## BN in F-43m, C on B's site next to a vacancy of B, charge -1, spin 1/2, about Cs symmetry
DFT-HSE06 results
total net spin on boron atoms: -0.02 electrons
total net spin on carbon atoms: 0.00 electrons
total net spin on nitrogen atoms: 1.02 electrons

## fluorine-terminated m-HfO2(001) with a bridging F density of 7.6 nm⁻², F atom (in C4F5; bonded to C; one of 4 alike) of reacted hexafluorobutadiene (split into C4F5 (on Hf and O) and F (on Hf)), adsorbed at a surface density of 0.95 × 10¹⁴ per cm²
HSE06 ΔSCF on r2SCAN+rVV10 geometries results
remark: its lab check passed, but had no case like this; one of several forms of this termination; the surface is metastable, as it has a lower form; other products may be lower
F 1s binding energy (referenced to the vacuum level of the adsorbate-free surface, calibrated to one measured line): 693.97 eV